DFT results

| compound | system | functional | remark | Bader charge on Ru in the ground state [e] | Bader charge on Ru in the core-hole state, including the charge of the hole [e] | spread of initial-state Ru 3d5/2 binding-energy shifts over like sites (maximum minus minimum) [eV] |
|---|---|---|---|---|---|---|
| O(2×2)/Ru(0001) surface with hcp-site O at 1/4 ML coverage | surface Ru atom (bonded to 9 Ru, and to N of the adsorbate; 1.1 Å below the adsorbate-free surface's top heavy atom; one of 2 alike) beside reacted Sn(NMe2)4 (split into C6H18N3Sn (on Ru) and C2H6N (on Ru)), coverage 0.99 per nm² | r2SCAN on r2SCAN+rVV10 geometries | other products may be lower | 0.15 | -0.15 | 0.28 |